r²SCAN run on beta-Nb2C (P-31m), neutral C vacancy finished: ΔM_tot per vacancy = 0.00 μ_B
r2SCAN+rVV10 run on Ca₃VAs₃ (Pnma, No. 62) finished: E_form = -1.16 eV per atom
r2SCAN+rVV10 run on HgZn₂SiS₅ (P1, No. 1) finished: mean atomic volume = 21.0 Å^3/atom
r2SCAN+rVV10 run on Cu₄Sn₃Sb (P3m1, No. 156) finished: net spin moment = 0.00 μB/atom
r²SCAN run on VCo₃Si₄ (R3, No. 146) finished: mean formation energy of a set of vacancies = 1.04 eV
r2SCAN+rVV10 run on titanium(II) telluride (TiTe) (P6₃/mmc, No. 194) finished: net spin moment = 0.00 μB/atom
HSE06 run on Fe2Ti3O9 (C2/c) finished: computed minimum direct energy gap = 3.62 eV
r²SCAN run on CoFe23SbS47 (Pm) finished: mass density = 5.03 g/cm^3, formation energy with respect to competing phases = 24 meV per atom, atomization energy per atom = 3.99 eV per atom
r2SCAN+U run on Cu₂Ta₄O₁₁ (C2/c, No. 15) finished: shear modulus G = 49 GPa, E = 136 GPa
DD-RSH-CAM with spin-orbit coupling run on CsAgHfSe₂S (Pnma, No. 62) finished: computed DD-RSH-CAM minimum direct gap minus fundamental gap = 0.01 eV
r²SCAN run on ordered Ti₃Ge₀.₅Si₀.₅ (P4̄, No. 81) finished: net spin moment = 0.01 μB/atom
r²SCAN run on Hf₂CN(202̄3) slab (P6₃/mmc, No. 194) finished: surface energy = 2.43 J/m2
r²SCAN run on YThSi₂(0 2 1) slab (Cmcm, No. 63) finished: WF = 2.61 eV
r2SCAN+rVV10 run on HgZn₈(OH)Se₈Cl(0 0 1) slab (P2₁/m, No. 11) finished: semilocal IP = 6.89 eV, E_vac − E_CBM (semilocal DFT) = 5.51 eV
r2SCAN+rVV10 run on CdCoS₂ (I4̄2d, No. 122) finished: shear modulus G = 24 GPa, E = 64 GPa
r²SCAN run on YTiAl (I4/mmm, No. 139) finished: K0 = 72 GPa
r2SCAN+rVV10 run on LiCdAlTe₃(1 1 0) slab (C222₁, No. 20) (remark: about 0.8 eV more on a face of like energy) finished: semilocal IP = 5.05 eV, E_vac − E_CBM (semilocal DFT) = 2.73 eV
HSEsol run on Ba₁₆Al₇TiGeSb₇S₄₀ (Cm, No. 8) finished: mean atomic volume = 26.3 Å^3/atom
r²SCAN run on MgRh₂Ga(2 1 0) slab (Fm3̄m, No. 225) finished: WF = 4.05 eV
r²SCAN run on SrBi7V8O32 (P1), no spin finished: E_form = -2.17 eV per atom
r2SCAN+U run on Mg₃NiO₄ (Cmmm, No. 65) finished: mass density = 4.39 g/cm^3, formation energy with respect to competing phases = 8 meV per atom
r2SCAN+rVV10 run on GaGe₃ (I4̄2d, No. 122), face: (0 0 1) (remark: with most of the surface rearranged) finished: area-averaged γ of the equilibrium crystal shape (ECS) = 0.84 J/m2, dominant facet family's share of the equilibrium crystal shape (ECS) area = 52 %, Wulff shape flatness = 1.07, elongation of the equilibrium crystal habit = 1, equilibrium crystal shape (ECS) sphericity Ψ = 0.94, formation energy of a 5 nm nanoparticle = 0.242 eV per atom
r²SCAN run on Pd₅Cu₁₂As₆ (P31m, No. 157) finished: net spin moment = 0.00 μB/atom
r²SCAN run on Na₃CuSe₂ (R3̄c, No. 167) finished: E_form = -0.98 eV per atom